With HSE06@PBE, we obtain for Hg4GeS6 (space group #9) ((001) biaxial strain, ε∥ = +1.5%, ε⊥ = 0) a computed smallest direct gap of 1.112 eV.